Computed values

* Zn(NO<sub>2</sub>)F<sub>3</sub> (space group No. 176): r2SCAN+rVV10 density 3.23 g/cm³, energy above competing phases 85 meV/atom, cohesive energy 3.46 eV/atom
* YThB5 (space group Pnma): r2SCAN, quasi-harmonic to first order mean linear thermal expansion at 300 K by r2SCAN 5.8 10⁻⁶/K, mean linear thermal expansion from 300 to 1000 K by r2SCAN 7.5 10⁻⁶/K, mean Grüneisen parameter at 300 K by r2SCAN 1.12, thermal pressure coefficient at 300 K by r2SCAN 2.36 MPa/K
* Lu2O2(O2) (space group C2/m), temperature: 300, mass of: Lu, mass: 88.9: Boltzmann equation in the hybrid HSE06, with Lu's mass set to 88.9 share of the lattice thermal conductivity that is tunnelling between modes at 300 K by the Boltzmann equation in HSE06, with one element's mass changed 0.84 %, share of the heat-carrying phonons' scattering that is by four-phonon collisions at 300 K by the Boltzmann equation in HSE06, with one element's mass changed 2.8 %, free path beyond which half of the heat is carried at 300 K by the Boltzmann equation in HSE06, with one element's mass changed 57.5 nm, lattice thermal conductivity along a at 300 K by the Boltzmann equation in HSE06, with one element's mass changed 22.51 W/(m K), lattice thermal conductivity along b at 300 K by the Boltzmann equation in HSE06, with one element's mass changed 21.43 W/(m K), lattice thermal conductivity along c at 300 K by the Boltzmann equation in HSE06, with one element's mass changed 17.95 W/(m K)
* CoCr(BO3)2 (space group R-3), temperature: 300: Boltzmann equation in r2SCAN+U (remark: without scattering by spins) mean lattice thermal conductivity in r2SCAN+U at 300 K 47.4 W/(m K), lattice thermal conductivity in its worst direction at 300 K by the Boltzmann equation in r2SCAN+U 42.70 W/(m K), ratio of the best direction's lattice thermal conductivity to the worst's at 300 K by the Boltzmann equation in r2SCAN+U 1.17
* Hg<sub>4</sub>As<sub>3</sub>P<sub>5</sub> (space group No. 1): strained cells' levels (r2SCAN, without spin-orbit coupling) holes' deformation potential 0.5 eV
* NaLiPbSnBi<sub>6</sub> (space group No. 160): a learned potential, on a structure that the potential relaxed and DFT didn't volume by a learned potential, on a structure that it relaxed and DFT didn't 31.18 Å³ per atom, formation energy by a learned potential, on a structure that it relaxed and DFT didn't -0.113 eV per atom, energy above rivals by a learned potential, on a structure that it relaxed and DFT didn't 51 meV per atom
* TiP (titanium monophosphide) (space group No. 194): DFT-r2SCAN energy of formation -1.3 eV/atom; vs expt.: formation enthalpy -283 kJ/mol, or -1.47 eV/atom (hexagonal, 298 K)
* RbPrSe<sub>4</sub> (space group No. 5): DFT-HSE06 strongest Raman line above 50 cm⁻¹ in HSE06 243 cm⁻¹, scattering efficiency of the strongest Raman line above 50 cm⁻¹ in HSE06 102849 10⁻⁹ per cm and steradian, scattering efficiency of all the Raman lines above 50 cm⁻¹, longitudinal ones aside, in HSE06 150564 10⁻⁹ per cm and steradian, share of the strongest Raman line in the spectrum's area, in HSE06 68 %, highest vibration at Γ, without the longitudinal shift, in HSE06 243 cm⁻¹